Relaxed structures from a DFT study of perovskite KTaO3; (110) film at -2% biaxial strain

They can include metastable forms, forms that only their symmetry keeps from distorting, and reference structures, such as a clean host or a free molecule. Many lattices were held, and may come from another functional. Learned potentials proposed many of the starting structures, and made any amorphous part.

A crystal, started in the perovskite structure (KTaO3), relaxed in PBEsol while clamped as a (110) film:
{"group": "Amm2", "cell": {"a": 3.907, "b": 5.525, "c": 5.716}, "sites": [["K", "2a", 0, 0, 0.0008], ["O", "2a", 0, 0, 0.4977], ["O", "4e", 0.5, 0.2499, 0.2489], ["Ta", "2b", 0.5, 0, 0.5022]]}

A crystal, started in the perovskite structure (KTaO3), relaxed in r2SCAN+rVV10 while clamped as a (110) film:
{"group": "Cmmm", "cell": {"a": 5.519, "b": 5.708, "c": 3.902}, "sites": [["K", "2c", 0, 0.5, 0.5], ["O", "2d", 0, 0, 0.5], ["O", "4e", 0.25, 0.25, 0], ["Ta", "2a", 0, 0, 0]]}

A crystal, started in the perovskite structure (KTaO3), relaxed in LDA while clamped as a (110) film:
{"group": "Cmmm", "cell": {"a": 5.485, "b": 5.676, "c": 3.878}, "sites": [["K", "2a", 0, 0, 0], ["O", "2b", 0, 0.5, 0], ["O", "4f", 0.25, 0.25, 0.5], ["Ta", "2c", 0, 0.5, 0.5]]}
